Calculated properties

Compound, Space group, Case, experimental value, Method, Result
CdI2-type NiO2, -, "+1.6% uniaxial strain along [1-100], other dimensions held", -, HSE06+D3, calculated VBM–CBM gap 2.5 eV
ordered Mg0.75Cd0.25O, "P-43m, No. 215", -, -, SevenNet-0 (machine-learned potential), E_f -2.2 eV atom⁻¹
Li2MgSbS4, "I-42m, No. 121", -, -, PET-OMat-S (machine-learned potential), lowest Γ-point phonon frequency excluding acoustic modes (imaginary reported as negative) 78.20 cm^-1
L21 AlCo2Mn, -, +1.2% biaxial strain in the (111) plane, -, PBEsol+DMFT, calculated VBM–CBM gap 0.0 eV
Ga2S2Te, "I41md, No. 109", +0.75% biaxial strain in the (110) plane, -, r²SCAN50, calculated VBM–CBM gap 5.4 eV
Au5AgPt2, "I4/mmm, No. 139", -1% uniaxial strain along [110], -, DFT-LDA, N(E) within ~0.2 eV of EF 0.437 states/eV per atom
CoW3, "Pm-3n, No. 223", -, -, GGA-PBEsol, total magnetic moment per atom 0.3 μB/atom
In4GaPAs4, Imm2, -0.8% uniaxial strain along [010], -, HISS, calculated VBM–CBM gap 1.1 eV
ordered TiS1.5Se0.5, "C2/m, No. 12", on the lattice of Zr2S3Se, -, HISS, calculated direct band gap 1.624 eV
Rh2IrSi2, "C2/m, No. 12", -, -, AM05, N(E) within ~0.4 eV of EF 0.250 states/eV per atom
ZnMg2C3N6, "C2/m, No. 12", -, -, DFT-LDA, atomic volume 10 Å³ per atom
ZnAs2, "I4122, No. 98", -, ZnAs2 (orthorhombic): density = 5.08 g/cm³, r²SCAN, density 5.549 g/cm3; ⟨dNN⟩ 2.473 Å; lattice parameter along the a axis 7.653 Å; lattice parameter c 4.399 Å; mean bond length between the Zn site and its 4 nearest neighbours 2.554 Å
In3Sn, Pm-3m, -, -, WC, atomic volume 26 Å³ per atom
InAgAt4, "I-4, No. 82", +1.6% biaxial strain in the (001) plane, -, GGA-PBEsol, atomic volume 43 Å³ per atom
AuNa3Te2, "R-3c, No. 167", -, -, WC, bulk modulus 21 GPa
MoTi2Ta2P5, "P-6m2, No. 187", -, -, HSE, total magnetic moment per atom 0.2 μB/atom